Computed values

Formula	Case	Functional	Remark	Result
Ru(0001), with a quarter layer of O in hcp hollows (2×2)	surface Ru atom (bonded to 9 Ru, and to Cl of the adsorbate; 1.2 Å below the adsorbate-free surface's top heavy atom; one of 2 alike) beside reacted SiH2Cl2 (split into ClHSi (on O and Ru), H (on Ru) and Cl (on Ru)), coverage 0.99 per nm²	RPBE ΔSCF on r2SCAN+rVV10 geometries	its lab check passed, but had no case like this; other products may be lower	Ru 3d5/2 binding energy (referenced to the Fermi level, calibrated to one measured line) 279.71 eV; Ru 3d5/2 chemical shift referenced to the substrate's own Ru 3d5/2 line -0.29 eV
bare RuAl(110)	surface Ru atom (bonded to 6 Al and 4 Ru, and to N of the adsorbate; 0.2 Å above the adsorbate-free surface's top heavy atom) beside intact adsorbed SiMe3(NMe2), coverage 1.00 per nm²	RPBE ΔSCF on r2SCAN+rVV10 geometries	its lab check passed, but had no case like this; its calibration, in a metal, may not carry over	Ru 3d5/2 binding energy (referenced to the Fermi level, calibrated to one measured line) 278.83 eV